Simulation summary

According to r2SCAN+rVV10, CdGa2TeSe3 (space group P1, triclinic) has a formation energy of -0.65 eV per atom.